Simulation summary

| Crystal | Symmetry | System | Method | Remark | Result |
|---|---|---|---|---|---|
| monoclinic HfO2 | P21/c | technetium incorporated on the hafnium sublattice, charge +1, spin 1, about C1 symmetry, nucleus: O with 1 Tc at 2.06 Å and 3 Hf at 2.17 to 2.28 Å, 2.06 Å from the atom with the most spin | PBEsol on HSE06 geometries | - | isotropic ¹⁷O hyperfine coupling a -1.05 MHz; axial ¹⁷O hyperfine coupling b (A∥ = a + 2b) -3.13 MHz; quadrupole coupling eQVzz/h of ¹⁷O -3.78 MHz; net spin on the atom (in its Voronoi cell) 0.054 electrons |
| hexagonal La2O3 | P-3m1 | F on O's site next to Zr on La's site, charge -1, spin 1/2, on the O site with 6 La at a mean 2.73 Å, about C1 symmetry, nucleus: O with 4 La at 2.31 to 2.38 Å, 2.38 Å from the atom with the most spin | HSE | the cell is far too small for this state | isotropic ¹⁷O hyperfine coupling a -2.21 MHz; axial ¹⁷O hyperfine coupling b (A∥ = a + 2b) -3.75 MHz; quadrupole coupling eQVzz/h of ¹⁷O 0.91 MHz; field-gradient asymmetry η 0.64; net spin on the atom (in its Voronoi cell) 0.073 electrons; net p spin on the atom (in its PAW sphere) 0.014 electrons |
| HfZrO4 (hafnium zirconate) | Pc | strontium on the hafnium site (SrHf), polar orthorhombic phase, Hf and Zr in alternate (001) planes, charge -1, spin 1/2, about C1 symmetry, nucleus: O with 1 Hf at 2.08 Å, 1 O at 2.08 Å, 1 Zr at 2.10 Å and 1 Sr at 2.34 Å, with the most spin | PBEsol on HSE06 geometries | this charge is never the stable one | isotropic ¹⁷O hyperfine coupling a -35.1 MHz; axial ¹⁷O hyperfine coupling b (A∥ = a + 2b) -78.4 MHz; quadrupole coupling eQVzz/h of ¹⁷O -7.59 MHz; net spin on the atom (in its Voronoi cell) 0.498 electrons |
| periclase (magnesium monoxide) | - | hydrogen–gallium defect pair (H_i–Ga_Mg), charge +1, spin 1/2, about C4v symmetry, nucleus: O with 5 Mg at 2.11 to 2.20 Å and 1 Ga at 2.12 Å, 2.56 Å from the atom with the most spin, mean of 4 alike | r²SCAN on HSE06 geometries | this charge is never the stable one; in a test radical the isotropic part was over 25% off the all-electron value | isotropic ¹⁷O hyperfine coupling a -81.4 MHz; axial ¹⁷O hyperfine coupling b (A∥ = a + 2b) -12.5 MHz |
| α-Al2O3 | R-3c | La on Al's site next to interstitial O, charge -1, spin 1/2, about C1 symmetry, nucleus: O with 4 Al at 1.82 to 2.02 Å, 3.9 Å from the atom with the most spin | PBEsol on HSE06 geometries | this charge is never the stable one | isotropic ¹⁷O hyperfine coupling a -16.8 MHz; axial ¹⁷O hyperfine coupling b (A∥ = a + 2b) -5.10 MHz; quadrupole coupling eQVzz/h of ¹⁷O 1.95 MHz; net spin on the atom (in its Voronoi cell) 0.029 electrons |
| monoclinic zirconium(IV) oxide | - | gold on the zirconium site (AuZr), charge -2, spin 1/2, about C1 symmetry, nucleus: O with 2 Zr at 1.98 to 2.12 Å and 1 Au at 2.06 Å, 2.06 Å from the atom with the most spin | r²SCAN on HSE06 geometries | in a test radical the isotropic part was over 25% off the all-electron value | isotropic ¹⁷O hyperfine coupling a -61.7 MHz; axial ¹⁷O hyperfine coupling b (A∥ = a + 2b) -14.7 MHz |
| rutile germanium(IV) oxide | - | yttrium on the germanium site (YGe), charge 0, spin 1/2, about Cs symmetry, nucleus: O with 2 Ge at 1.93 to 1.96 Å and 1 Y at 2.30 Å, with the most spin | DD-PBE0 on HSE06 geometries | - | isotropic ¹⁷O hyperfine coupling a -51.0 MHz; axial ¹⁷O hyperfine coupling b (A∥ = a + 2b) -121 MHz; quadrupole coupling eQVzz/h of ¹⁷O -12.0 MHz; net spin on the atom (in its Voronoi cell) 0.792 electrons |
| β-Ga2O3 | C2/m | Li on Ga's site next to a vacancy of O, charge +1, spin 1/2, on the Ga site with 4 O at a mean 1.84 Å and the O site with 3 Ga at a mean 1.91 Å, about C1 symmetry, nucleus: O with 3 Ga at 1.86 to 1.90 Å, 2.9 Å from the atom with the most spin | DD-PBE0 on HSE06 geometries | - | isotropic ¹⁷O hyperfine coupling a -4.13 MHz; axial ¹⁷O hyperfine coupling b (A∥ = a + 2b) -4.86 MHz; quadrupole coupling eQVzz/h of ¹⁷O 6.12 MHz; net spin on the atom (in its Voronoi cell) 0.024 electrons |
| α-quartz silicon(IV) oxide | P3221 | hafnium–hafnium defect pair (HfSi–HfSi), charge -1, spin 1/2, about C1 symmetry, nucleus: O with 2 Hf at 1.93 to 1.97 Å, 1.97 Å from the atom with the most spin | HSE | - | isotropic ¹⁷O hyperfine coupling a -8.34 MHz; axial ¹⁷O hyperfine coupling b (A∥ = a + 2b) -11.3 MHz; net spin on the atom (in its Voronoi cell) 0.089 electrons; net s spin on the atom (in its PAW sphere) 0.001 electrons; net p spin on the atom (in its PAW sphere) 0.037 electrons |